With PET-MAD-S 1.6 (machine-learned potential), we obtain for magnesium boronitride (P4/mmm, No. 123) (remark: without LO-TO splitting) a maximum zone-center phonon frequency (no LO-TO splitting) of 1748 cm⁻¹.